Compound, System, Method, Remark, Result
HMe-amd adsorbed on Ir(111), "HMe-amd: N,N'-dimethylacetamidine", optB88-vdW//rev-vdW-DF2, the same calculation in rev-vdW-DF2 missed its lab check, "energy of adsorption (negative = exothermic) -2.17 eV; formation energy E_f with respect to gaseous CH4, NH3 and H2 2.32 eV"
AlHMe2 adsorbed on amorphous SiO2 with 4.1 OH per nm², "coverage 0.69 per nm², intact", ωB97M-V//r2SCAN+rVV10, "the same calculation in r2SCAN+rVV10 missed its lab check; one small patch, and a learned potential made the glass; counts from the monomer, though the vapour can be largely dimers; the surface is metastable, as it has a lower form; at best metastable, as a reacted form is lower in r2SCAN+rVV10", "adsorption energy, defined as E(adsorbate/surface) − E(surface) − E(free adsorbate) -1.26 eV"
"InEt3 adsorbed on hydroxylated α-Al2O3(0001), with 15.3 bridging OH per nm²", "coverage 0.73 per nm², intact", ωB97M-V//r2SCAN+rVV10, not checked against measurements, "adsorption energy, defined as E(adsorbate/surface) − E(surface) − E(free adsorbate) -1.48 eV"
adsorbed SnCl4 on the clean (001) surface of C54-TiSi2, "coverage 0.64 per nm², intact", rev-vdW-DF2, "not checked against measurements; partly dissociated, with a bond stretched by over 18%; the thin slab distorts; the surface is metastable, as it has a lower form; at best metastable, as a reacted form is lower in r2SCAN+rVV10", "adsorption energy, defined as E(adsorbate/surface) − E(surface) − E(free adsorbate) -5.00 eV"
"GeH4(ads) on β-Si3N4(0001), surface termination 6.0 OH/nm² + 6.0 NH/nm²", "coverage 0.67 per nm², intact", r2SCAN+rVV10, "not checked against measurements; the surface is metastable, as it has a lower form", "adsorption energy, defined as E(adsorbate/surface) − E(surface) − E(free adsorbate) -0.27 eV"
atomic N on the bare (110) face of rutile TiO2, coverage 0.87 per nm², ωB97M-V//r2SCAN+rVV10, "not checked against measurements; depends on the slab's thickness; at best metastable, as a reacted form is lower in r2SCAN+rVV10", "adsorption energy, defined as E(adsorbate/surface) − E(surface) − E(free adsorbate) -0.93 eV; adsorption energy with respect to 1/2 N2(g) 4.08 eV"
"Mo(CO)6 on clean NiSi(010) (Pnma setting, b the shortest axis)", "coverage 0.89 per nm², intact", rev-vdW-DF2, "not checked against measurements; the thin slab distorts; the surface is metastable, as it has a lower form; at best metastable, as a reacted form is lower in r2SCAN+rVV10; a bond of the surface opens", "adsorption energy, defined as E(adsorbate/surface) − E(surface) − E(free adsorbate) -1.49 eV"
Ti(C6H6)2 on N/Ti-terminated TiN(100), -, r2SCAN+rVV10//rev-vdW-DF2, the same calculation in rev-vdW-DF2 missed its lab check, energy of adsorption (negative = exothermic) -1.15 eV; formation energy w.r.t. Ti(s) + CH4(g) + H2(g) 13.16 eV
Al(iPr-amd)Cl2 adsorbed on Al/Co-terminated CoAl(110), "iPr-amd: N,N'-diisopropylacetamidinate", rev-vdW-DF2, this method missed its lab check; the program warned about an electronic state, "energy of adsorption (negative = exothermic) -1.62 eV; ΔE_f (vs. Al(s), CH4(g), NH3(g), HCl(g), H2(g)) 1.40 eV"
[AlMe2(OiPr)]2 adsorbed on bare Cu(111), "coverage 0.67 per nm², intact", r2SCAN+rVV10, this method missed its lab check, "adsorption energy, defined as E(adsorbate/surface) − E(surface) − E(free adsorbate) -1.18 eV"
CH3CH2CH3 on the (111) surface of nickel, -, rev-vdW-DF2, this method missed its lab check, "energy of adsorption (negative = exothermic) -0.35 eV; E_f (vs. CH4(g), H2(g)) 0.98 eV"
"HCOOH/α-MoO3(010) adsorption system, bare surface", "coverage 0.77 per nm², intact", r2SCAN+rVV10, -, "adsorption energy, defined as E(adsorbate/surface) − E(surface) − E(free adsorbate) -0.50 eV"
N2O adsorbed on bare wurtzite-phase ZnO(10-10), "coverage 0.75 per nm², intact", HSE06-D3//r2SCAN+rVV10, -, "adsorption energy, defined as E(adsorbate/surface) − E(surface) − E(free adsorbate) -0.46 eV"
O2 adsorbed on Ru(0001) precovered with 1.3 dmbd per nm², "1.59 nm² cell, dmbd: 2,3-dimethylbutadiene", rev-vdW-DF2, this method missed its lab check on clean surfaces; an adsorbed state may be short-lived, energy of adsorption (negative = exothermic) -2.32 eV
HfCl4 on bare La2O3(0001) in its hexagonal polymorph, "coverage 0.83 per nm², intact", r2SCAN+rVV10, not checked against measurements, "adsorption energy, defined as E(adsorbate/surface) − E(surface) − E(free adsorbate) -2.90 eV"
"F2 adsorbed on Si(100)-(2×1), with one Cl on each dimer atom", "coverage 0.85 per nm², intact", RPBE-D3//r2SCAN+rVV10, "not checked against measurements; at best metastable, as a reacted form is lower in r2SCAN+rVV10", "adsorption energy, defined as E(adsorbate/surface) − E(surface) − E(free adsorbate) -0.06 eV"
"W(NtBu)2(NMe2)2 adsorbed on fluorinated β-Ga2O3(010), with 2.9 terminal F and 8.7 bridging F per nm²", "coverage 0.49 per nm², intact", HSE06-D3//r2SCAN+rVV10, "not checked against measurements; the surface is metastable, as it has a lower form", "adsorption energy, defined as E(adsorbate/surface) − E(surface) − E(free adsorbate) -3.02 eV"
"O2 on aminated monoclinic-phase HfO2(001), 3.8 μ₂-NH2 and 3.8 μ₂-OH per nm²", "coverage 0.95 per nm², intact", rev-vdW-DF2//r2SCAN+rVV10, "not checked against measurements; the surface is metastable, as it has a lower form", "adsorption energy, defined as E(adsorbate/surface) − E(surface) − E(free adsorbate) -0.14 eV"
MoOCl2 adsorbate on a tetragonal MoSi2(112) slab with Si termination and a pre-existing O adlayer of 12.1 atoms nm⁻², 1.24 nm² cell, optB88-vdW//rev-vdW-DF2, "the same calculation in rev-vdW-DF2 missed its lab check on clean surfaces; the surface itself rearranges; the layer rearranges into a higher form than its reference, and a lower one may exist; an adsorbed state may be short-lived; the layer has a lower arrangement that the search missed; may include a further rebuilding of the surface", "energy of adsorption (negative = exothermic) -1.05 eV; change in adsorbate binding energy from the clean surface (positive = weakened, negative = strengthened) 2.93 eV"
CH3OH on the (321) surface of molybdenum, -, RPBE//rev-vdW-DF2, the same calculation in rev-vdW-DF2 missed its lab check, "energy of adsorption (negative = exothermic) -0.45 eV; formation energy E_f with respect to gaseous CH4, H2O and H2 0.84 eV"
"RuCpEt(CO)2 adsorbed on amorphous Si2N2O with 1.7 NH2, 3.4 OH and 3.4 NH per nm²", "coverage 0.85 per nm², intact", r2SCAN+rVV10, "not checked against measurements; one small patch, and a learned potential made the glass; the surface is metastable, as it has a lower form", "adsorption energy, defined as E(adsorbate/surface) − E(surface) − E(free adsorbate) -0.84 eV"
"Ti(NMe2)4 adsorbed on 4H-SiC(0001), with one OH on each top Si atom", "coverage 1.02 per nm², intact", rev-vdW-DF2//r2SCAN+rVV10, not checked against measurements; an idealized termination, "adsorption energy, defined as E(adsorbate/surface) − E(surface) − E(free adsorbate) -0.61 eV"
"atomic Cl adsorbed on Ge(111), with one Cl on each top Ge atom", coverage 0.80 per nm², RPBE-D3//r2SCAN+rVV10, "not checked against measurements; a self-trapped state could be lower; the gap nearly closes, so it's sensitive to the cell and method; a bond of the surface opens", "adsorption energy, defined as E(adsorbate/surface) − E(surface) − E(free adsorbate) -1.07 eV; adsorption energy with respect to 1/2 Cl2(g) 0.23 eV"
"HCl/δ-Ni2Si(100) (Ni-terminated, axes b < a < c)", -, RPBE//rev-vdW-DF2, "the same calculation in rev-vdW-DF2 missed its lab check; some starts fell apart, so it may be short-lived", energy of adsorption (negative = exothermic) -0.12 eV
CH3 adsorbed on Al/Ni-terminated NiAl(110) precovered with 8.5 CH3 per nm², 0.94 nm² cell, optB88-vdW//rev-vdW-DF2, the same calculation in rev-vdW-DF2 missed its lab check on clean surfaces, "energy of adsorption (negative = exothermic) -0.81 eV; change in adsorbate binding energy from the clean surface (positive = weakened, negative = strengthened) 0.78 eV"
SiH3I adsorbed on Si/Ti-terminated Ti5Si3(0001), -, RPBE//rev-vdW-DF2, the same calculation in rev-vdW-DF2 missed its lab check; its magnetic state may differ from rev-vdW-DF2's; the program warned about an electronic state; an adsorbate has partly split, "energy of adsorption (negative = exothermic) -1.87 eV; formation energy E_f with respect to gaseous SiH4, HI and H2 -2.48 eV"
Co(iPr-amd)2 adsorbed on Si-terminated CoSi2(111) precovered with 16.1 Si per nm², "1.49 nm² cell, iPr-amd: N,N'-diisopropylacetamidinate", RPBE//rev-vdW-DF2, "the same calculation in rev-vdW-DF2 missed its lab check on clean surfaces; may be bound too weakly, as this method favours another spin", energy of adsorption (negative = exothermic) 1.29 eV